First-principles data

[HSE06+D3] Sb2H8IBr (P4mm): energy of mixing from SbH4Br and SbH4I in the P4/nmm structure = 4.459 meV/atom, Poisson's ratio (Hill average) = 0.302